DFT results

formula & case & method & remark & result \\
\hline
amorphous form of Ga$_2$O$_3$ & O atom (bonded to 3 Ga; 3.43 Å from the defect) at an O vacancy (charge +2; the missing O was bonded to 3 Ga; nearest metals Ga at 1.7 Å, Ga at 2.0 Å, Ga at 2.8 Å, Ga at 3.3 Å and Ga at 3.3 Å) & r2SCAN meta-GGA & such values missed their lab check; a learned potential made the glass; includes a lasting rearrangement of the glass & nuclear quadrupole coupling constant C_Q of ¹⁷O 5.57 MHz; EFG asymmetry parameter η 0.29 \\
a-InGaZnO$_4$ model prepared by cooling at 3 K/ps & O atom (bonded to 2 In and 2 Ga; 3.01 Å from the defect) at interstitial H (charge -1; as a hydroxyl; nearest metals Ga at 2.4 Å, Zn at 2.4 Å, In at 2.5 Å, In at 2.8 Å and Ga at 3.3 Å) & LAK on r²SCAN geometries & such values missed their lab check; a learned potential made the glass; it may ionize in a larger cell; metals trap two of the electrons, and in HSE06 such forms are almost never as stable as charge +1; includes a lasting rearrangement of the glass & nuclear quadrupole coupling constant C_Q of ¹⁷O 2.53 MHz \\
amorphous oxide with a metal composition of In:Ga:Zn = 2:3:1 & O atom (bonded to 2 Ga and 1 Zn; 3.81 Å from the defect) at interstitial H (charge +1; as a hydroxyl; nearest metals Ga at 2.6 Å, Ga at 2.6 Å, In at 2.7 Å, Zn at 2.8 Å and Ga at 2.8 Å) & LAK on r²SCAN geometries & such values missed their lab check; a learned potential made the glass; includes a lasting rearrangement of the glass & nuclear quadrupole coupling constant C_Q of ¹⁷O 4.48 MHz \\
amorphous GaZnO_x (Ga/Zn = 2/1) & O atom (bonded to 2 Ga and 1 Zn; 3.59 Å from the defect) at an O vacancy (charge 0; the missing O was bonded to 2 Ga and 2 Zn; nearest metals Ga at 1.6 Å, Ga at 1.8 Å, Zn at 2.5 Å, Zn at 2.6 Å and Zn at 2.8 Å) & r2SCAN meta-GGA & such values missed their lab check; a learned potential made the glass & nuclear quadrupole coupling constant C_Q of ¹⁷O 4.18 MHz; EFG asymmetry parameter η 0.12 \\
amorphous InGaO_x (In/Ga = 1/2) & O atom (bonded to 1 In and 2 Ga; 3.83 Å from the defect) at an O vacancy (charge 0; the missing O was bonded to 3 Ga; nearest metals Ga at 1.4 Å, Ga at 1.6 Å, Ga at 2.3 Å, In at 3.2 Å and In at 3.7 Å) & LAK on r²SCAN geometries & such values missed their lab check; a learned potential made the glass; includes a lasting rearrangement of the glass & nuclear quadrupole coupling constant C_Q of ¹⁷O 4.92 MHz \\
amorphous InZnO_x (In/Zn = 1/5) & O atom (bonded to 1 In and 3 Zn; 2.78 Å from the defect) at interstitial H (charge -1; as a hydroxyl; nearest metals Zn at 2.5 Å, Zn at 2.5 Å, Zn at 2.6 Å, Zn at 2.7 Å and In at 2.9 Å) & LAK on r²SCAN geometries & such values missed their lab check; a learned potential made the glass; it may ionize in a larger cell; metals trap two of the electrons, and in HSE06 such forms are almost never as stable as charge +1; includes a lasting rearrangement of the glass & nuclear quadrupole coupling constant C_Q of ¹⁷O 1.62 MHz \\
amorphous GaZnO_x (Ga/Zn = 1/1) & O atom (bonded to 1 Ga and 3 Zn; 1.93 Å from the defect) at an O vacancy (charge +2; the missing O was bonded to 1 Ga and 2 Zn; nearest metals Zn at 1.9 Å, Ga at 2.4 Å, Zn at 2.4 Å, Ga at 2.7 Å and Zn at 2.8 Å) & LAK on r²SCAN geometries & such values missed their lab check; a learned potential made the glass & nuclear quadrupole coupling constant C_Q of ¹⁷O 2.27 MHz \\
amorphous GaZnO_x (Ga/Zn = 1/2) & O atom (bonded to 3 Zn at 1.83 to 1.97 Å), pristine structure from quench run 4 & HSE06 on r²SCAN geometries & such values missed their lab check; a learned potential made the glass & nuclear quadrupole coupling constant C_Q of ¹⁷O 5.35 MHz \\
amorphous InZnO_x (In/Zn = 2/1) & O atom (bonded to 3 In and 1 Zn; 3.71 Å from the defect) at an O vacancy holding one H (charge +1; as H on metal; the missing O was bonded to 3 In and 1 Zn; nearest metals In at 2.0 Å, Zn at 2.2 Å, In at 2.2 Å, In at 2.7 Å and Zn at 3.3 Å) & r2SCAN meta-GGA & such values missed their lab check; a learned potential made the glass & nuclear quadrupole coupling constant C_Q of ¹⁷O 3.19 MHz; EFG asymmetry parameter η 0.83 \\
amorphous oxide with a metal composition of In:Ga:Zn = 3:1:1 & O atom (bonded to 2 In and 2 Zn; 2.41 Å from the defect) at an O vacancy with one H 2.8 Å away (charge -1; as H on metal; the missing O was bonded to 3 In; the metals nearest to the vacant site are In at 1.6 Å, In at 1.8 Å, In at 2.3 Å, In at 3.2 Å and Ga at 3.6 Å) & LAK on r²SCAN geometries & such values missed their lab check; a learned potential made the glass; it may ionize in a larger cell; metals trap two of the electrons, and in HSE06 such forms are almost never as stable as charge +1; the sign means little, as η is near 1 & nuclear quadrupole coupling constant C_Q of ¹⁷O 2.28 MHz \\
amorphous GaZnO_x (Ga/Zn = 1/5) & O atom (bonded to 1 Ga and 3 Zn at 1.87 to 2.14 Å), pristine structure from quench run 5 & HSE06 on r²SCAN geometries & such values missed their lab check; a learned potential made the glass & nuclear quadrupole coupling constant C_Q of ¹⁷O 2.37 MHz \\
amorphous oxide with a metal composition of In:Ga:Zn = 5:1:6 & O atom (bonded to 2 In and 1 Zn; to 3 In and 1 Zn without the defect; 2.20 Å from the defect) at interstitial H (charge -1; as H on metal; nearest metals In at 1.8 Å, In at 1.9 Å, In at 2.8 Å, Ga at 3.1 Å and In at 3.5 Å) & LAK on r²SCAN geometries & such values missed their lab check; a learned potential made the glass; usually not the lowest form at this charge; includes a lasting rearrangement of the glass & nuclear quadrupole coupling constant C_Q of ¹⁷O 3.79 MHz \\
amorphous InGaO_x (In/Ga = 2/1) & O atom (bonded to 3 In at 2.06 to 2.13 Å), pristine structure from quench run 4 & HSE06 on r²SCAN geometries & such values missed their lab check; a learned potential made the glass & nuclear quadrupole coupling constant C_Q of ¹⁷O 5.66 MHz \\
amorphous InZnO_x (In/Zn = 5/1) & O atom (bonded to 3 In; 3.33 Å from the defect) at interstitial H (charge -1; as a hydroxyl; nearest metals Zn at 2.3 Å, Zn at 2.6 Å, In at 2.7 Å, In at 2.7 Å and In at 3.0 Å) & HSE06 on r²SCAN geometries & such values missed their lab check; a learned potential made the glass; it may ionize in a larger cell; metals trap two of the electrons, and in HSE06 such forms are almost never as stable as charge +1; includes a lasting rearrangement of the glass & nuclear quadrupole coupling constant C_Q of ¹⁷O 3.75 MHz \\